Computed values

- BaSr₃Nb₄O₁₂ [P4/mmm]: r²SCAN Ba 5d PDOS at E_F (states/eV/Ba atom) 0.054, Sr 4d PDOS at E_F (states/eV/Sr atom) 0.045, Nb 4d PDOS at E_F (states/eV/Nb atom) 1.00, O 2p PDOS at E_F (states/eV/O atom) 0.055
- Y₂Ir₄GaGe₃ [P-4m2]: r²SCAN Y 4d PDOS at E_F (states/eV/Y atom) 0.75, Ir 5d PDOS at E_F (states/eV/Ir atom) 0.48, Ga 4s PDOS at E_F (states/eV/Ga atom) 0.036, Ga 4p PDOS at E_F (states/eV/Ga atom) 0.50, Ge 4s PDOS at E_F (states/eV/Ge atom) 0.036, Ge 4p PDOS at E_F (states/eV/Ge atom) 0.38
- CaCoSi2 [P21/m]: r²SCAN Ca 3d PDOS at E_F (states/eV/Ca atom) 0.23, Co 3d PDOS at E_F (states/eV/Co atom) 0.50, Si 3p PDOS at E_F (states/eV/Si atom) 0.20
- Sr₂Pd₄BiAs₃ [P-4m2]: r²SCAN Sr 4d PDOS at E_F (states/eV/Sr atom) 0.32, Pd 4d PDOS at E_F (states/eV/Pd atom) 0.35, Bi 6s PDOS at E_F (states/eV/Bi atom) 0.043, Bi 6p PDOS at E_F (states/eV/Bi atom) 0.38, As 4s PDOS at E_F (states/eV/As atom) 0.057, As 4p PDOS at E_F (states/eV/As atom) 0.52
- Li₄MgPt₂Zn [P-4m2]: r²SCAN Pt 5d PDOS at E_F (states/eV/Pt atom) 0.13, Zn 3d PDOS at E_F (states/eV/Zn atom) 0.007
- MgAu3Zn3 [R-3]: r²SCAN Au 5d PDOS at E_F (states/eV/Au atom) 0.042, Zn 3d PDOS at E_F (states/eV/Zn atom) 0.004
- HfZrZn [I4mm]: r²SCAN Hf 5d PDOS at E_F (states/eV/Hf atom) 0.80, Zr 4d PDOS at E_F (states/eV/Zr atom) 0.83, Zn 3d PDOS at E_F (states/eV/Zn atom) 0.016
- ZrPd₂Pt₅ [I4/mmm]: r²SCAN Zr 4d PDOS at E_F (states/eV/Zr atom) 0.17, Pd 4d PDOS at E_F (states/eV/Pd atom) 1.16, Pt 5d PDOS at E_F (states/eV/Pt atom) 1.11
- La3Sb2S [Immm]: r2SCAN+rVV10 La 5d PDOS at E_F (states/eV/La atom) 0.50, La 4f PDOS at E_F (states/eV/La atom) 0.085, Sb 5s PDOS at E_F (states/eV/Sb atom) 0.002, Sb 5p PDOS at E_F (states/eV/Sb atom) 0.093, S 3p PDOS at E_F (states/eV/S atom) 0.037
- HoNi2B2 [C2/c]: r²SCAN Ho 5d PDOS at E_F (states/eV/Ho atom) 0.53, Ni 3d PDOS at E_F (states/eV/Ni atom) 0.46, B 2p PDOS at E_F (states/eV/B atom) 0.29
- Pt2Ag3Au4 [C2/m]: r²SCAN Pt 5d PDOS at E_F (states/eV/Pt atom) 0.35, Ag 4d PDOS at E_F (states/eV/Ag atom) 0.048, Au 5d PDOS at E_F (states/eV/Au atom) 0.086
- BaSrLa2Ir [P4/mmm]: r²SCAN Ba 5d PDOS at E_F (states/eV/Ba atom) 1.03, Sr 4d PDOS at E_F (states/eV/Sr atom) 0.45, La 5d PDOS at E_F (states/eV/La atom) 0.82, La 4f PDOS at E_F (states/eV/La atom) 0.075, Ir 5d PDOS at E_F (states/eV/Ir atom) 0.18